First-principles data

one O atom on free-standing monolayer h-BN with a Stone-Wales defect (the relaxed defect's two sides differ, and one is called the upper, where it lands from above) was studied in HSE06-D3(BJ) on r2SCAN+rVV10 geometries (remark: the atom heals the defect), where its theoretical Γ–Γ electronic gap with 72 membrane atoms per supercell equals 5.15 eV.

one Ar atom on free-standing 1H-MoSe2 monolayer containing one O_Se substitution in the upper Se sublayer (physisorption minimum, upper side of the sheet) was studied in HSE06-D3(BJ) on r2SCAN+rVV10 geometries, where its theoretical Γ–Γ electronic gap with 81 membrane atoms per supercell equals 1.89 eV.

Within HSE06-D3(BJ) on r2SCAN+rVV10 geometries, one Ar atom on free-standing monolayer 1H-WS2 with a vacancy of one W and three of its S neighbours (cut from the upper face) (physisorption minimum, upper side of the sheet) (remark: the defect has reconstructed, with an atom moved to another site) is found to have a theoretical Γ–Γ electronic gap with 77 membrane atoms per supercell of 1.39 eV.